Computed values

When Y3PtCd2 [No. 164] is calculated with SCAN, the mean density of states in a window of roughly ±0.2 eV centred on EF is 0.552 states/eV per atom.